First-principles data

Task: estimate the r²SCAN+rVV10//rev-vdW-DF2 result for an adlayer of MoO3 on Mo(111) (1.2 nm² cell) (remark: not checked against measurements).
Answer: average adsorption energy per adsorbate at a coverage of 0.8 nm⁻² (negative if bound) -8.36 eV, average adsorption energy per adsorbate at a coverage of 1.7 nm⁻² (negative if bound) -8.34 eV, average adsorption energy per adsorbate at a coverage of 2.5 nm⁻² (negative if bound) -8.25 eV, average adsorption energy per adsorbate at a coverage of 3.3 nm⁻² (negative if bound) -7.93 eV and average adsorption energy per adsorbate at a coverage of 4.2 nm⁻² (negative if bound) -7.49 eV

Task: estimate the r2SCAN meta-GGA result for SiC (space group F-43m, cubic) (held under 2 GPa of isotropic tension).
Answer: lattice parameter a 4.368 Å
Measurements on SiC (fcc, F-43m) at ambient pressure find a = 4.35 Å.

Q: What does collision-limit rate theory on PW6B95-D3(BJ)//ωB97X-D3(BJ) give for gas-phase abstraction from SiH3N(CH3)2 by atomic bromine to form SiH3N(CH2)(CH3) and HBr (remark: no saddle was found, and the real rate may be far lower)?
A: The log10 rate constant (upper bound, cm3 molecule-1 s-1, 100 °C, high-P limit) is -9.9, the log10 rate constant (upper bound, cm3 molecule-1 s-1, 200 °C, high-P limit) is -9.6, the log10 rate constant (upper bound, cm3 molecule-1 s-1, 300 °C, high-P limit) is -9.5 and the log10 rate constant (upper bound, cm3 molecule-1 s-1, 400 °C, high-P limit) is -9.4.

Q: What does PBE0-D3(BJ) on r²SCAN+rVV10 geometries give for the reaction Al-O + H2 → Al-H + H-O of one molecule with one Al-O bond in amorphous LaAlO3 (at one 1.71 Å bond picked for a low product, with the attacked Al bonded to 4 O, and the leaving O to 1 Al and 2 La at angles of 128° and 130° to the bond) (remark: a learned potential made the glass)?
A: The computed Γ-point band gap of the cell before the molecule is introduced is 5.87 eV.

Task: estimate the r²SCAN+rVV10 result for the Wulff shape of tetragonal (P42/nmc) HfO2 (indexed on the primitive cell, bare, built from the faces (001), (100), (101), (110), (112)) (remark: not checked against measurements).
Answer: percentage of surface area on (110) facets 8 % and percentage of surface area on (100) facets 9 %

Task: estimate the LAK ΔSCF on r²SCAN geometries result for an O atom (bonded to 2 Zr at 1.91 to 2.05 Å with an angle of 139°; 1.6 Å from the defect's centre; 2.6 Å into the monoclinic ZrO2(010) from the electrode's outer plane) at an O vacancy (4.2 Å into the monoclinic ZrO2(010) from the electrode's outer plane) in a stack of O-enriched TiN(001)/monoclinic ZrO2(010)/TiN(001) heterostructure (O excess of 5.5 nm⁻²) (remark: atoms' shifts narrowly missed their lab check; one small model of the interface; the oxide's binding energies are probably too high).
Answer: O 1s CEBE (zero at EF, scale calibrated to one measured line) 530.70 eV

Task: estimate the LAK on r²SCAN geometries result for an O atom (bonded to 2 In and 1 Zn at 2.01 to 2.06 Å) in In-Ga-Zn oxide (amorphous, 2:1:2 metal atomic ratio) (defect-free, melt-quenched sample 6) (remark: such values missed their lab check; a learned potential made the glass).
Answer: ¹⁷O C_Q 3.42 MHz

Task: estimate the r2SCAN meta-GGA result for polar o-ZrO2 with 6.25% of the cations replaced by Lu and 1.56% of the O sites left vacant as compensation (uniform switching with polar-spacer interchange, (001) film, ε_biax = 0%, one quasirandom Zr30Lu2O63 cell) (remark: not checked against measurements).
Answer: energy barrier to polarisation reversal, ΔEb 34.2 meV per formula unit, energy of the polarization-reversed state with respect to the starting state, for a fixed dopant arrangement 13.4 meV per formula unit and Ps = ΔP/2 along the c axis 46.6 μC/cm²

Task: estimate the HSE06 + one-dimensional multiphonon theory result for substitutional arsenic on the oxygen site (AsO) in c-In2O3 (spin state with total moment 1 μB for defect charge +2 and 0 μB for defect charge +1) (remark: it has rearranged away from the named sites; one charge is never the lowest (negative U); other routes probably dominate; such values missed their lab check badly, and real capture can be far faster).
Answer: direct non-radiative multiphonon capture cross-section for electrons at 300 K, defect initially in charge state +2 5.6e-15 cm², direct non-radiative multiphonon capture cross-section for electrons at 150 K, defect initially in charge state +2 9e-15 cm², direct non-radiative multiphonon capture cross-section for electrons at 450 K, defect initially in charge state +2 4.1e-15 cm², nonradiative electron capture coefficient at 300 K, direct multiphonon emission, for a center initially in charge state +2 1.4e-07 cm³/s and thermal activation energy of σn near 300 K, electron capture at q = +2 -0.02 eV

Q: What does rev-vdW-DF2 give for SnSSe stacked AbC AcB on a SnSe2 layer, its Se side down and S side up (Se-Sn-S) (stacking order: bottom → top, anions: uppercase, in-plane lattices: strained to match) (remark: not checked against measurements)?
A: The electrostatic potential offset between vacuum plateaus (top minus bottom) is -310.0 mV, the rigid-layer shear (C) mode frequency is 19.2 cm^-1 and the interlayer breathing mode of rigid layers is 28.6 cm^-1.

Q: What does ωB97M-V/SMD//B3LYP-D4 give for the rupture of the Si–N linkage of Si(NHSiH3)(NH2)2-NHSiH3, a molecular model of silicon nitride, by HF together with H3PO4 in aqueous medium (associative route in 1 M pre-associated etchant with 3 extra explicit solvent waters) (remark: this method missed its lab check; probably overstates the barrier, as another protonated group would leave first; ωB97M-V's Si-N barriers are far below those from measured etch rates)?
A: The gas-phase electronic energy component of the Gibbs free energy of activation at 25 °C is 3.0 kJ mol⁻¹, the implicit solvation contribution to the free energy barrier at 25 °C is 36.3 kJ mol⁻¹, the ZPE correction to the activation free energy at 25 °C is -5.7 kJ mol⁻¹, the thermal enthalpy contribution to the Gibbs free energy of activation at 25 °C is 3.1 kJ mol⁻¹ and the −TΔ‡S (25 °C) is -6.3 kJ mol⁻¹.

Task: estimate the rev-vdW-DF2//r²SCAN+rVV10 result for the reaction N-H* + V(NMe2)4 → N-V(NMe2)3* + HNMe2 (first ligand exchange) on beta-Si3N4 (0001) surface, 6.0 NH2/nm² + 6.0 NH/nm² (surface cell area 1.50 nm²) (remark: not checked against measurements).
Answer: E_ads of the unreacted molecule (negative = bound) -0.52 eV, reaction energy ΔE, separated reactants → separated products -0.01 eV, reaction energy at the most stable site found, from separated reactants to separated products -0.12 eV and ΔE_rxn from the separated reactants to the adsorbed products, prior to desorption 0.79 eV

Task: estimate the DD-PBE0 on HSE06 geometries result for substitutional mercury on the gallium site (HgGa) in GaP (charge 0, spin 1/2, about Cs symmetry, nucleus: P with 4 Ga at 2.36 to 2.37 Å, 3.76 Å from the atom with the most spin, mean of 2 alike) (remark: probably depends on the cell's size; sensitive to the k-mesh).
Answer: N↑ − N↓ in the atom's Voronoi cell 0.038 electrons

Q: What does HSE06-D3(BJ)//r²SCAN+rVV10 with a CCSD(T) cluster correction give for the reaction O-H* + B(OMe)3 → O-B(OMe)2* + MeOH (first ligand exchange) on SiO2(101) (α-cristobalite, 4.9 single silanols/nm²) (1.63 nm² surface cell) (remark: not checked against measurements)?
A: The binding energy of the reactant to the surface (negative if bound) is -0.94 eV, the overall reaction energy ΔE (isolated reactants → isolated products) is -0.43 eV, the energy of the adsorbed products relative to the separated reactants, prior to desorption is -0.76 eV and the ΔE for desorption of the volatile product is 0.33 eV.

Q: What does optB88-vdW//rev-vdW-DF2 give for an overlayer of AlF on Al-terminated Ni2Al3(10-11) (1.21 nm² surface supercell) (remark: not checked against measurements; lies above a mixture of thinner and denser layers in rev-vdW-DF2)?
A: The average adsorption energy per adsorbate at a coverage of 2.5 nm⁻² (negative if bound) is -1.89 eV, the average adsorption energy per adsorbate at a coverage of 4.1 nm⁻² (negative if bound) is -1.80 eV and the average adsorption energy per adsorbate at a coverage of 6.6 nm⁻² (negative if bound) is -1.91 eV.

Task: estimate the HISS result for an interstitial H atom near the interface of a GeO2 layer on Ge(110) (1.8 Å into the amorphous GeO2 from interface 2, bonded to 1 O at charge +1, bonded to 1 O at charge -1, Fermi level at the VBM of Ge, against H2 molecules) (remark: one site in one model; its depth differs with its charge; not checked against measurements).
Answer: defect formation energy in charge state +1 -0.38 eV

Q: What does r²SCAN+rVV10 give for the band of the rock of CH3 bonded to N (mixed with the antisymmetric N-C stretch of CH3 bonded to N; the 3rd highest in wavenumber of 3 such; 6 modes per cell) at the reacting site after the step N-H* + Hf(NMe2)4 → N-Hf(NMe2)3* + HNMe2 on AlN(10-10) with 1 ML NH2 atop surface Al and 1 ML H atop surface N (one per site) (0.9 nm² supercell) (remark: not checked against measurements; noisy force constants; the product may have lower forms)?
A: The IR intensity per cell with the field normal to the surface is 1.7 km/mol.

Q: What does PBE0-D3(BJ)/SMD//B3LYP-D4 give for Si-O cleavage by aqueous HF/HCl in a Si(OSiH3)(OH)2-OH cluster representing SiO2 (associative route in 1 M pre-associated etchant with 3 extra explicit solvent waters) (remark: this method missed its lab check)?
A: The free energy of the pre-reaction complex with respect to the isolated reactants at 25 °C is 10.0 kJ mol⁻¹, the Gibbs energy change at 25 °C on going from the separated reactants to transition state 1 (Si-F formation accompanied by 3 H transfers) is 60.6 kJ mol⁻¹, the Gibbs free energy at 25 °C of adduct intermediate Int1 referenced to the infinitely separated reactants is 24.0 kJ mol⁻¹, the relative Gibbs energy of the adduct INT2 (25 °C, separated reactants as zero) is 22.2 kJ mol⁻¹, the ΔG_TS2 relative to the free reactants (Si-O breaking, T = 25 °C) is 27.3 kJ mol⁻¹ and the ΔGPC relative to isolated reactants (T = 25 °C) is -12.7 kJ mol⁻¹.

Q: What does r²SCAN-D4//ωB97X-D3(BJ) give for the gas-phase reaction of Ga(CH3)3 with (CH3)2NNH2 to form Ga(CH3N(CH3)NH)(CH3)2 by proton transfer and CH4 elimination?
A: The ΔHr(T = 298 K) is -75.1 kJ mol⁻¹.

Q: What does r²SCAN with semicore states give for an O atom (bonded to 2 In and 2 Zn at 1.97 to 2.31 Å) in In-Ga-Zn oxide (amorphous, 5:1:6 metal atomic ratio) (defect-free, melt-quenched sample 5) (remark: such values missed their lab check; a learned potential made the glass)?
A: The ¹⁷O C_Q is -2.50 MHz.

Q: What does r²SCAN+rVV10 give for the reaction O-Zr(NMe2)3* + H2O → O-Zr(NMe2)2(OH)* + HNMe2 (co-reactant's ligand exchange; following O-H* + Zr(NMe2)4 → O-Zr(NMe2)3* + HNMe2; the grafted Zr is bonded to one O and two OH of the surface) on hydroxylated hexagonal La2O3(0001) surface with 10.0 OH/nm² (surface cell area 1.20 nm²) (remark: the saddle covers only a later part of the step)?
A: The transition-state interatomic distance of the H–N bond made in the reaction is 1.02 Å, the transition-state interatomic distance of the Zr–O bond made in the reaction is 2.71 Å, the d(O–H) at the TS (bond cleaved) is 2.02 Å, the d(Zr–N) at the TS (bond cleaved) is 2.65 Å and the lower bound on the magnitude of the imaginary frequency at the transition state is 31 cm^-1.

Task: estimate the r²SCAN with HSE06 band edges result for substitutional phosphorus on the nitrogen site (PN) in anosovite-type Ta3N5 (8f site, 4-fold Ta coordination, ⟨d⟩ = 2.12 Å).
Answer: (+4/+2) CTL above the VBM 1.74 eV and (+4/+2) CTL below the CBM 0.53 eV

Task: estimate the r²SCAN with semicore states result for the 48 Ga atoms in In-Ga-Zn oxide (amorphous, 1:4:1 metal atomic ratio) (defect-free, melt-quenched sample 4) (remark: such values missed their lab check; a learned potential made the glass).
Answer: overall mean magnitude of the ⁷¹Ga NMR quadrupolar coupling C_Q 17.2 MHz, ⁷¹Ga QCC C_Q (mean magnitude over the 27 atoms with oxygen coordination number 4) 18.1 MHz and ⁷¹Ga QCC C_Q (mean magnitude over the 19 atoms with oxygen coordination number 5) 16.3 MHz

Q: What does rev-vdW-DF2 give for (CH3)2NNH2 on Ru(0001) precovered with C10H14 (p-cymene) at 0.6 per nm² (1.59 nm² cell, cymene: p-cymene) (remark: this method missed its lab check on clean surfaces)?
A: The adsorption energy, with more negative values meaning stronger binding is -1.53 eV.